Simulation summary

DD-r²SCANH gives Ba2NdO6Ta [Fm-3m, No. 225] (remark: 4f levels left out) an excess of the smallest direct bandgap over the fundamental bandgap at the DD-r2SCANH level of 0.00 eV.
DD-r²SCANH with spin-orbit coupling predicts that BaGeS4Zn [I222, No. 23] has an excess of the smallest direct bandgap over the fundamental bandgap at the DD-r2SCANH level of 0.35 eV.
DD-r²SCANH with spin-orbit coupling predicts that chalcopyrite silver aluminum diselenide [I-42d, No. 122] has an excess of the smallest direct bandgap over the fundamental bandgap at the DD-r2SCANH level of 0.00 eV.
DD-r²SCANH with spin-orbit coupling gives AgAlCdTe3 [Cc, No. 9] an excess of the smallest direct bandgap over the fundamental bandgap at the DD-r2SCANH level of 0.00 eV.
DD-r²SCANH with spin-orbit coupling gives Bi6UO12 [R-3] an excess of the smallest direct bandgap over the fundamental bandgap at the DD-r2SCANH level of 0.05 eV.
DD-r²SCANH with spin-orbit coupling gives Ag2HfTe3 [C2/m, No. 12] an excess of the smallest direct bandgap over the fundamental bandgap at the DD-r2SCANH level of 0.15 eV.
DD-r²SCANH with spin-orbit coupling predicts that SrZrN2 [R-3m] has an excess of the smallest direct bandgap over the fundamental bandgap at the DD-r2SCANH level of 0.53 eV.
DD-r²SCANH with spin-orbit coupling gives zinc-blende GaAs [F-43m] an excess of the smallest direct bandgap over the fundamental bandgap at the DD-r2SCANH level of 0.00 eV.
DD-r²SCANH with spin-orbit coupling gives Ag2Al2SSe3 [C2, No. 5] an excess of the smallest direct bandgap over the fundamental bandgap at the DD-r2SCANH level of 0.00 eV.
DD-r²SCANH with spin-orbit coupling predicts that Pb6GeO8 [F-43m] has an excess of the smallest direct bandgap over the fundamental bandgap at the DD-r2SCANH level of 0.16 eV.
DD-r²SCANH with spin-orbit coupling predicts that K2PtAs2Se6 [P-3] has an excess of the smallest direct bandgap over the fundamental bandgap at the DD-r2SCANH level of 0.43 eV.
DD-r²SCANH with spin-orbit coupling gives chalcopyrite lithium gallium ditelluride [I-42d, No. 122] an excess of the smallest direct bandgap over the fundamental bandgap at the DD-r2SCANH level of 0.13 eV.
DD-r²SCANH with spin-orbit coupling predicts that AgTe2Y [P-421m, No. 113] has an excess of the smallest direct bandgap over the fundamental bandgap at the DD-r2SCANH level of 0.03 eV.
DD-r²SCANH predicts that P3SmZn3 [P63/mmc, No. 194] (remark: 4f levels left out) has an excess of the smallest direct bandgap over the fundamental bandgap at the DD-r2SCANH level of 1.15 eV.
DD-r²SCANH with spin-orbit coupling predicts that caesium hexafluoroantimonate [R-3, No. 148] has an excess of the smallest direct bandgap over the fundamental bandgap at the DD-r2SCANH level of 0.12 eV.
DD-r²SCANH with spin-orbit coupling predicts that germanium(IV) selenide [Fdd2, No. 43] has an excess of the smallest direct bandgap over the fundamental bandgap at the DD-r2SCANH level of 0.03 eV.